Computed values

With r2SCAN+rVV10, we obtain for a free-standing (101) slab of tetragonal (P42/nmc) ZrO2 with 5 cation layers (reference cell for hkl: 3.6 × 3.6 × 5.2 Å, adsorbate loading per face: 4 HF per 45 Å²) (remark: not checked against measurements) a mean bond distance from surface O to its 4 nearest-neighbor cations of 2.24 Å, an average Bader charge of surface O_4c of -1.33 e, an average M–H2O bond length for surface H2O coordinated to 1 cation of 2.38 Å and a ⟨q_Bader⟩ of μ_1-H2O at the surface of 0.04 e. Calculations on a freestanding Hf0.5Zr0.5O2 membrane with (111) faces and 5 cation layers, derived from the polar oIII polymorph (Pca2_1) (Ps along c, interleaved Hf and Zr atomic layers, double-sided NH3 adsorption, 1 per side per 45 Å² cell) with r2SCAN+rVV10 (remark: not checked against measurements) yield an average bond length of 4-fold coordinated O at the negative polar surface of 2.20 Å and a mean atoms-in-molecules (AIM) charge per O atom bonded to 4 cations at the negative (P−) polar face of -1.34 e. Calculations on a freestanding HfO2 membrane with (001) faces and 4 cation layers, derived from the polar oIII polymorph (Pca2_1) (P ∥ c, 2 H2O(ads) per face, 26 Å² cell) with r2SCAN+rVV10 (remark: not checked against measurements; it may have no barrier to the lower form; only metastable) yield an average metal–oxygen bond distance for O bonded to 4 cations at the positively poled surface of 2.20 Å, an average Bader charge of O_4c on the P+ surface of -1.34 e, an average bond length of OH coordinated to 2 cations on the positively polarized surface of 2.19 Å and an average Bader charge of OH coordinated to 2 cations on the positively polarized surface of -0.70 e.